Simulation summary

* C2H4 adsorbed on Ru(0001) already carrying 9.8 CH adsorbates per square nanometre, 1.02 nm² cell: rev-vdW-DF2 nearest-neighbour C_ads–Ru_surf distance 2.19 Å, nearest-neighbour H_ads–Ru_surf distance 2.00 Å, maximum C–H bond distance in the adsorbate 1.14 Å, C-C bond length of the adsorbed species 1.43 Å